Simulation summary

compound, space group, system, theory, remark, result
ordered Be2MgSe0.5Te2.5, Cm, 2 GPa, r2SCAN, doubtful, effective mass of electrons 0.37 m₀
AgCuCoSn, Pmmm, +3% shear strain between [010] and [100], r2SCAN, without LO-TO splitting, maximum zone-center phonon frequency (no LO-TO splitting) 218 cm-1
ordered In0.5Al0.5Te, I-42d, -, PBEsol, -, lowest zone-center optical phonon frequency (negative if imaginary) 26.98 cm-1; one-third of the trace of the high-frequency dielectric tensor 13.42; static refractive index n(0) averaged over directions 3.664
Cu2Co5Ru, Immm, -, r2SCAN, -, DOS near EF (about ±0.2 eV) 0.757 states/eV per atom; near-EF spin polarization -50.96 %; maximum spin magnetic moment on a single atom 1.968 μB